ordered Sn0.75Ge0.25Te in #38 by r2SCAN+rVV10 => mean nearest-neighbour (NN) distance of tin for a coordination number of 6 3.134 Å